Calculated properties

amorphous La0.49Hf0.26Ba0.25O1.229N0.184 | r2SCAN with HSE06's shift (remark: a learned potential made the glass) | calculated Tauc gap: 3.71 eV | refractive index at 633 nm: 2.084
amorphous Si0.67Ca0.33O1.256N0.276 | r2SCAN meta-GGA (remark: a learned potential made the glass) | static dielectric constant ε0: 7.98
amorphous Si0.59Ta0.3La0.11O1.55N0.364 | HSE06 hybrid DFT (remark: a learned potential made the glass) | calculated electronic gap counting tail states: 3.92 eV
amorphous Ge31Sb15Te54 | r2SCAN+rVV10 (remark: a learned potential made the glass) | mass density (ρ): 5.621 g/cc | tensile modulus: 25.6 GPa | mean coordination number (MCN): 2.89 | mean bond length ⟨d⟩: 2.782 Å | ΔE_form: 0.0458 eV per atom
amorphous Zr57Ta31Al12 oxide | r2SCAN+rVV10 (remark: a learned potential made the glass) | mass density (ρ): 6.137 g/cc | tensile modulus: 115 GPa | average coordination number of the cations: 6.04 | mean bond length ⟨d⟩: 2.061 Å | ΔE_form: -3.39 eV per atom
amorphous Si95Al5 oxynitride with 65% N | r2SCAN with HSE06's shift (remark: a learned potential made the glass) | calculated Tauc gap: 5.04 eV | refractive index at 633 nm: 1.860
amorphous Hf13Te87 oxide | r2SCAN with HSE06's shift (remark: a learned potential made the glass) | calculated Tauc gap: 3.65 eV | refractive index at 633 nm: 2.160
amorphous 82.4HfO2–17.6Ga2O3 (mol%) | r2SCAN+rVV10 (remark: a learned potential made the glass) | mass density (ρ): 8.323 g/cc | tensile modulus: 129 GPa | average coordination number of the cations: 5.83 | mean bond length ⟨d⟩: 2.053 Å | ΔE_form: -3.25 eV per atom
amorphous Ge5Te76Se19 | r2SCAN with HSE06's shift (remark: a learned potential made the glass) | refractive index at 1550 nm: 4.528
amorphous Sb18Ge16P15Te51 | r2SCAN with HSE06's shift (remark: a learned potential made the glass; this method failed a lab check: Tauc gap, between like materials) | calculated Tauc gap: 0.569 eV
amorphous Al69Si31 oxynitride with 32% N | r2SCAN with HSE06's shift (remark: a learned potential made the glass) | calculated Tauc gap: 4.86 eV | refractive index at 633 nm: 1.794
amorphous 29.9Al2O3–50.7ZnO–19.4In2O3 (mol%) | r2SCAN+rVV10 (remark: a learned potential made the glass) | mass density (ρ): 5.007 g/cc | tensile modulus: 114 GPa | average coordination number of the cations: 4.67 | mean bond length ⟨d⟩: 1.969 Å | ΔE_form: -2.32 eV per atom
amorphous Zn62Sn38 oxide | r2SCAN with HSE06's shift (remark: a learned potential made the glass) | refractive index at 633 nm: 2.082
amorphous Ge27Te73 | r2SCAN meta-GGA (remark: a learned potential made the glass) | static dielectric constant ε0: 26.3
amorphous Ge46Ga15Te39 | r2SCAN with HSE06's shift (remark: a learned potential made the glass; this method failed a lab check: Tauc gap, between like materials) | calculated Tauc gap: 0.586 eV
amorphous SiO1.455N0.364 | r2SCAN+rVV10 (remark: a learned potential made the glass) | mass density (ρ): 2.509 g/cc | tensile modulus: 105 GPa | average coordination number of the cations: 3.99 | mean bond length ⟨d⟩: 1.652 Å | ΔE_form: -2.49 eV per atom